Simulation summary

We ran a mean-field microkinetic model on r2SCAN+rVV10//rev-vdW-DF2 (worse than guessing on published processes) on thermal ALD of NiSi on Ni/Si-terminated NiSi(010) (axes b < a < c) from Ni(dmap)2, then SiHCl3, then H2 (doses: 10 Pa for 2 s then 100 Pa for 10 s then 100 Pa for 10 s, with 5 s purges, dmap: 1-dimethylamino-2-propoxide) (remark: this model missed its lab check; growth from the precursor alone may be false; the precursor already loosens a ligand as it lands; the model has no sink for the precursor's carbon, so any that stays limits growth; saturation is unsure, as dense layers rebuild the surface; unlimited, CVD-like growth from an endless supply of gas, off the film's composition, with solid SiO2 favoured; the outcome rests on a by-product's vapour pressure, which is very unsure) and found that its net growth per cycle (GPC) of Ni at 400 °C is 49 atoms/nm² and its net growth per cycle (GPC) of Si at 400 °C is 5.0 atoms/nm².
We ran a mean-field microkinetic model on optB88-vdW//rev-vdW-DF2 (worse than guessing on published processes) on thermal ALD of Ni on Ni(111) using Ni(acac)2 and H₂O₂ (doses: 10 Pa for 2 s then 100 Pa for 10 s, with 5 s purges, acac: acetylacetonate) (remark: this model missed its lab check; the model has no sink for the precursor's carbon, so any that stays limits growth; self-limited growth) and found that its net growth per cycle (GPC) of Ni at 200 °C is 1.3 atoms/nm², its net growth per cycle (GPC) of Ni at 300 °C is 1.9 atoms/nm² and its net growth per cycle (GPC) of Ni at 400 °C is 2.8 atoms/nm².